DFT results

## the aqueous equilibrium [V(OH)(H2O)5]²⁺ ⇌ [V(OH)2(H2O)4]⁺ + H⁺
r2SCAN-D4/SMD//B3LYP-D4 with no outer waters and a literature proton hydration energy results
remark: the same calculation in ωB97M-V/SMD missed its lab check; the method's mean absolute error on like measurements is 4.0 log units
pKa at 25 °C: 0.5

## gaseous Sn(O)Me2, name: dimethyloxotin
binary-encounter-Bethe (BEB) theory on Hartree-Fock orbitals with an ωB97M-V threshold results
remark: not checked against measurements
electron-impact ionization rate coefficient (Maxwellian electrons, kT = 2 eV): 5.6e-16 m³/s
electron-impact ionization rate coefficient (Maxwellian electrons, kT = 3 eV): 3.5e-15 m³/s
electron-impact ionization rate coefficient (Maxwellian electrons, kT = 5 eV): 1.9e-14 m³/s
electron-impact ionization rate coefficient (Maxwellian electrons, kT = 10 eV): 8.9e-14 m³/s

## surface reaction PtI_ads → Pt_ads + I_ads on the Si termination of PtSi(011) (cell parameters b < a < c)
harmonic transition-state theory on rev-vdW-DF2 results
remark: this method missed its lab check on barriers
log10 of the forward rate constant in s⁻¹ (200 °C): 9.9
log10 of the forward rate constant in s⁻¹ (300 °C): 10.3
log10 of the forward rate constant in s⁻¹ (400 °C): 10.6
log10 of the backward rate constant in s⁻¹ (300 °C, per site at unit coverages): 11.8

## Mo(PF3) on Si-terminated Mo3Si(110)
r2SCAN+rVV10//rev-vdW-DF2 results
remark: the same calculation in rev-vdW-DF2 missed its lab check
formation energy (against Mo(s), HF(g), PH3(g) and H2(g)): -1.75 eV